{"compound": "amorphous ternary oxide containing indium and gallium in a mole ratio of 3 to 1", "system": "O atom (bonded to 3 In at 2.09 to 2.10 Å), defect-free, quenched sample 7", "method": "LAK on r2SCAN geometries", "remark": "such values missed their lab check; a learned potential made the glass", "oxygen-17 quadrupolar coupling C_Q [MHz]": 3.32}
{"compound": "amorphous ternary oxide containing gallium and zinc in a mole ratio of 5 to 1", "system": "O atom (bonded to 2 Ga and 1 Zn at 1.81 to 1.92 Å), defect-free, quenched sample 7", "method": "LAK on r2SCAN geometries", "remark": "such values missed their lab check; a learned potential made the glass", "oxygen-17 quadrupolar coupling C_Q [MHz]": 6.44}
{"compound": "amorphous ternary oxide containing gallium and zinc in a mole ratio of 2 to 1", "system": "O atom (bonded to 2 Ga and 1 Zn; 3.42 Å from the defect) at an O vacancy (charge 0; the missing O was bonded to 2 Ga and 1 Zn; nearest metals Ga at 1.5 Å, Ga at 1.7 Å, Zn at 2.6 Å, Zn at 3.2 Å and Ga at 3.6 Å)", "method": "HSE06 on r2SCAN geometries", "remark": "such values missed their lab check; a learned potential made the glass", "oxygen-17 quadrupolar coupling C_Q [MHz]": 5.49}
{"compound": "Ga2O3 with an amorphous structure", "system": "O atom (bonded to 3 Ga; 2.38 Å from the defect) at interstitial H (charge -1; as H on metal; nearest metals Ga at 1.7 Å, Ga at 1.9 Å, Ga at 2.8 Å, Ga at 3.2 Å and Ga at 3.3 Å)", "method": "r2SCAN", "remark": "such values missed their lab check; a learned potential made the glass; usually not the lowest form at this charge", "oxygen-17 quadrupolar coupling C_Q [MHz]": 5.59, "quadrupolar asymmetry": 0.35}
{"compound": "amorphous In-Ga-Zn-O (In:Ga:Zn = 4:1:1)", "system": "O atom (bonded to 4 In; to 3 In without the defect; 3.15 Å from the defect) at an O vacancy (charge +2; the missing O was bonded to 3 In; nearest metals In at 2.3 Å, In at 2.4 Å, In at 2.8 Å, In at 3.6 Å and In at 3.6 Å)", "method": "LAK on r2SCAN geometries", "remark": "such values missed their lab check; a learned potential made the glass; includes a lasting rearrangement of the glass; the sign means little, as η is near 1", "oxygen-17 quadrupolar coupling C_Q [MHz]": -2.59}
{"compound": "amorphous In-Ga-Zn-O (In:Ga:Zn = 1:1:2)", "system": "O atom (of a hydroxyl; neighbours Zn at 1.94 Å (which has 4 O), Zn at 2.07 Å (4 O), In at 2.30 Å (6 O); H at 0.985 Å; 0.99 Å from the defect) at an O vacancy holding two H (charge +2; as one H on metal and a hydroxyl; the missing O was bonded to 2 In and 2 Zn; nearest metals Zn at 1.9 Å, In at 2.2 Å, In at 2.5 Å, Zn at 2.6 Å and Ga at 3.3 Å)", "method": "r2SCAN", "remark": "such values missed their lab check; a learned potential made the glass", "oxygen-17 quadrupolar coupling C_Q [MHz]": -4.57, "quadrupolar asymmetry": 0.48}
{"compound": "amorphous In-Ga oxide (In:Ga = 1:5)", "system": "O atom (bonded to 3 Ga; 3.12 Å from the defect) at interstitial H (charge -1; as H on metal; nearest metals Ga at 1.7 Å, Ga at 1.8 Å, Ga at 2.7 Å, Ga at 3.2 Å and Ga at 3.2 Å)", "method": "r2SCAN", "remark": "such values missed their lab check; a learned potential made the glass; usually not the lowest form at this charge", "oxygen-17 quadrupolar coupling C_Q [MHz]": 4.10, "quadrupolar asymmetry": 0.59}
{"compound": "amorphous In-Ga-Zn-O (In:Ga:Zn = 3:1:1)", "system": "O atom (bonded to 2 In and 1 Zn; to 3 In and 1 Zn without the defect; 2.18 Å from the defect) at an O vacancy holding one H (charge +1; as H on metal; the missing O was bonded to 2 In and 2 Zn; nearest metals Zn at 1.9 Å, Zn at 1.9 Å, In at 2.1 Å, In at 2.5 Å and Zn at 3.7 Å)", "method": "LAK on r2SCAN geometries", "remark": "such values missed their lab check; a learned potential made the glass; the sign means little, as η is near 1", "oxygen-17 quadrupolar coupling C_Q [MHz]": 3.98}
{"compound": "amorphous ternary oxide containing indium and zinc in a mole ratio of 1 to 5", "system": "O atom (bonded to 1 In and 3 Zn at 1.97 to 2.18 Å) (the lower in coupling of 2 such), defect-free, quenched sample 3", "method": "LAK on r2SCAN geometries", "remark": "such values missed their lab check; a learned potential made the glass", "oxygen-17 quadrupolar coupling C_Q [MHz]": 1.50}
{"compound": "amorphous In-Ga-Zn oxide (In:Ga:Zn = 2:3:1)", "system": "O atom (bonded to 2 In and 1 Ga; 2.47 Å from the defect) at interstitial H (charge -1; as H on metal; nearest metals Zn at 1.7 Å, Ga at 2.0 Å, In at 2.2 Å, In at 2.3 Å and Zn at 2.9 Å)", "method": "LAK on r2SCAN geometries", "remark": "such values missed their lab check; a learned potential made the glass; usually not the lowest form at this charge", "oxygen-17 quadrupolar coupling C_Q [MHz]": 4.65}
{"compound": "amorphous In-Ga-Zn oxide (In:Ga:Zn = 1:3:6)", "system": "O atom (neighbours Zn at 1.90 Å (which has 3 O), Zn at 1.97 Å (4 O), Zn at 2.02 Å (4 O), Zn at 2.05 Å (4 O); 2.74 Å from the defect) at an O vacancy (charge +2; the missing O was bonded to 1 Ga and 3 Zn; nearest metals Zn at 2.3 Å, Zn at 2.5 Å, Zn at 2.6 Å, Ga at 2.8 Å and Zn at 3.2 Å)", "method": "LAK on r2SCAN geometries", "remark": "such values missed their lab check; a learned potential made the glass; includes a lasting rearrangement of the glass", "oxygen-17 quadrupolar coupling C_Q [MHz]": 3.44, "quadrupolar asymmetry": 0.23}
{"compound": "amorphous ternary oxide containing indium and zinc in a mole ratio of 1 to 3", "system": "O atom (bonded to 4 Zn; 4.00 Å from the defect) at two interstitial H from a split H2 (charge 0; as one H on metal and a hydroxyl; the metals nearest to either H are Zn at 1.6 Å, Zn at 2.3 Å, Zn at 2.4 Å, Zn at 2.4 Å and Zn at 2.6 Å)", "method": "r2SCAN", "remark": "such values missed their lab check; a learned potential made the glass", "oxygen-17 quadrupolar coupling C_Q [MHz]": -1.78, "quadrupolar asymmetry": 0.17}